Computed values

| Crystal | Symmetry | System | Theory | Remark | Initial-state Hf 4f binding-energy shift from the perfect crystal (one atom 3.0 Å from the defect's centre) [eV] | Initial-state Hf 4f binding-energy shift from the perfect crystal (one atom 3.4 Å from the defect's centre, the lower in value of 2 sorts there) [eV] | Initial-state Hf 4f binding-energy shift from the perfect crystal (one atom 3.4 Å from the defect's centre, the higher in value of 2 sorts there) [eV] | Initial-state Hf 4f binding-energy shift from the perfect crystal (one atom 3.7 Å from the defect's centre) [eV] |
|---|---|---|---|---|---|---|---|---|
| monoclinic hafnium(IV) oxide | P2₁/c | Liᵢ-In_Hf associate, charge 0 | r²SCAN | such values missed their lab check, which had only other elements | -0.03 | -0.02 | 0.04 | 0.10 |